First-principles data

When Ag₂Mg₃Zr (space group P4/mmm) is calculated with DFT (r2SCAN), the zirconium 4d density of states at the Fermi energy per eV per zirconium atom is 1.14 and the silver 4d density of states at the Fermi energy per eV per silver atom is 0.027.
We ran DFT (r2SCAN) on Ir₃Mn (space group I4/mmm) and found that its manganese 3d density of states at the Fermi energy per eV per manganese atom is 0.62 and its iridium 5d density of states at the Fermi energy per eV per iridium atom is 0.87.